Calculated properties

Compound & Space group & System & Functional & Remark & Result \\
\hline
LaLuAl$_2$O$_6$ & I$\bar{4}$2m & uniaxial strain ∥ [001]: +2.4% & PBE & - & lattice constant a 5.251 Å; lattice constant c 7.744 Å; density 7.213 g/cm³; mean distance to the nearest neighbour 2.015 Å; shortest distance from Al to its first shell of neighbours 1.910 Å; longest distance from Al to its first shell of neighbours 1.936 Å \\
Al$_3$B$_5$N$_8$ & P3m1 & - & PBE+D3(BJ) & - & lattice constant a 2.619 Å; lattice constant c 26.22 Å; density 2.634 g/cm³; mean distance to the nearest neighbour 1.634 Å \\
ScVGaAs & Pmn21 & - & PBEsol & - & lattice constant a 3.723 Å; lattice constant b 6.710 Å; lattice constant c 5.161 Å; density 6.195 g/cm³; mean distance to the nearest neighbour 2.556 Å; longest distance from As to its first shell of neighbours 3.217 Å \\
Ti$_2$WAl$_9$ & P4/mmm & - & PBEsol & - & lattice constant a 3.959 Å; lattice constant c 11.70 Å; density 4.731 g/cm³; mean distance to the nearest neighbour 2.757 Å; shortest distance from Al to its first shell of neighbours 2.735 Å; longest distance from Al to its first shell of neighbours 2.824 Å \\
RuCo$_2$Cu & C2/m & uniaxial strain ∥ [010]: +2.4% & PBEsol & not the ground state & lattice constant a 8.321 Å; lattice constant b 2.590 Å; lattice constant c 4.334 Å; density 10.22 g/cm³; mean distance to the nearest neighbour 2.499 Å; shortest distance from Ru to its first shell of neighbours 2.501 Å \\
K$_2$ZrWO$_6$ & P4/mmm & at 12 gigapascals & r2SCAN & - & lattice constant a 3.960 Å; lattice constant c 7.986 Å; density 5.957 g/cm³; mean distance to the nearest neighbour 2.095 Å; shortest distance from K to its first shell of neighbours 2.761 Å; longest distance from K to its first shell of neighbours 2.864 Å \\
KNaH$_2$Te$_2$ & Pm & uniaxial strain ∥ [010]: +3.6% & PBE & - & lattice constant a 4.585 Å; lattice constant b 5.615 Å; lattice constant c 6.970 Å; density 2.991 g/cm³; mean distance to the nearest neighbour 2.170 Å; shortest distance from Na to its first shell of neighbours 3.249 Å \\
TiTa$_2$Si$_6$ & C222 & uniaxial strain ∥ [100]: -0.8% & PBEsol & - & lattice constant a 4.690 Å; lattice constant b 8.230 Å; lattice constant c 6.559 Å; density 7.585 g/cm³; mean distance to the nearest neighbour 2.553 Å; shortest distance from Ta to its first shell of neighbours 2.603 Å \\